Calculated properties

HSE12s gives CsCdBi (space group P4/nmm, No. 129) (+5.4% [100]/[001] shear strain) a DOS near EF (about ±0.2 eV) of 0.061 states/eV per atom, a strain energy of 2.095 meV/atom and a τ of 0.320 GPa.

r2SCAN gives CaGa2Si2 (space group P63/mmc) (on the lattice of CaAl2Si2) (remark: doubtful) a DOS near EF (about ±0.2 eV) of 0.204 states/eV per atom.

MS2 gives CrAg3S4 (space group P-43m) (on the lattice of CrAg3Se4) a DOS near EF (about ±0.2 eV) of 0.675 states/eV per atom, an electron spin polarization in an energy window around EF of 29.61 % and a max. atomic spin moment ms of 1.813 Bohr magnetons.

HSE06 predicts that CaNiSn2Ge (space group I4mm, No. 107) has a DOS near EF (about ±0.2 eV) of 0.223 states/eV per atom.

MS-PBEl gives Hf4Al2CF (space group P-3m1) (on the lattice of Hf4Al2CN) a DOS near EF (about ±0.2 eV) of 0.354 states/eV per atom.

PBEsol predicts that WTi2Pt (space group P4/mmm, No. 123) has a DOS near EF (about ±0.2 eV) of 0.616 states/eV per atom, an average Fermi velocity of 3.976 10⁵ m/s, a polycrystalline shear modulus in the Voigt-Reuss-Hill approximation of 87.51 GPa, an E_Hill of 231.5 GPa, a second-order elastic constant C11 of 321.6 GPa and a second-order elastic constant C12 of 157.6 GPa.

MS-B86bl gives TaCuSi2 (space group P4/nmm, No. 129) (constrained to the HfCuSi2 lattice) a DOS near EF (about ±0.2 eV) of 0.215 states/eV per atom.

LDA predicts that IrRu7 (space group Fm-3m, No. 225) (constrained to the IrPt7 lattice) has a DOS near EF (about ±0.2 eV) of 1.175 states/eV per atom.

SCAN gives RhCu3 (space group Pmmm, No. 47) (constrained to the AuCu3 lattice) (remark: doubtful: the cells may be in different spin or electronic states, so their differences needn't come from the stated change) a DOS near EF (about ±0.2 eV) of 0.688 states/eV per atom and an average Fermi velocity of 3.883 10⁵ m/s.

vdW-DF3-opt2 gives WMoSn (space group I4/mmm, No. 139) a DOS near EF (about ±0.2 eV) of 0.351 states/eV per atom.

LDA predicts that HfNb2Mo (space group P4/mmm, No. 123) (+3% [001]/[100] shear strain) has a DOS near EF (about ±0.2 eV) of 1.225 states/eV per atom and an average Fermi velocity of 4.150 10⁵ m/s.

AM05 gives HfRuCoP2 (space group I-4m2, No. 119) a DOS near EF (about ±0.2 eV) of 0.435 states/eV per atom.

r2SCAN predicts that TaMoGe2Si2 (space group Amm2, No. 38) has a DOS near EF (about ±0.2 eV) of 0.263 states/eV per atom, a ħω_p (directional average) of 4.188 eV and an orientation-averaged ρλ product of 17.58 10⁻¹⁶ Ω m².

r2SCAN gives ScNi5Al4 (space group P4/mmm, No. 123) a DOS near EF (about ±0.2 eV) of 0.492 states/eV per atom.

OFR2 predicts that AlHfZn (space group I4mm, No. 107) has a DOS near EF (about ±0.2 eV) of 0.514 states/eV per atom and an average Fermi velocity of 5.137 10⁵ m/s.

PBEsol+SOC predicts that CaVNiAs2 (space group I-4m2, No. 119) (constrained to the SrVNiAs2 lattice) has a DOS near EF (about ±0.2 eV) of 0.557 states/eV per atom, a max. atomic spin moment ms of 1.092 Bohr magnetons and a highest atom-resolved orbital moment mL in absolute value of 0.007 Bohr magnetons.